DFT results

Ba2Mn2NiSb4 (P4mm, tetragonal) / r2SCAN meta-GGA / formation energy -0.71 eV/atom
Na2Fe5O8 (C2, monoclinic) / r2SCAN meta-GGA / formation energy -1.62 eV/atom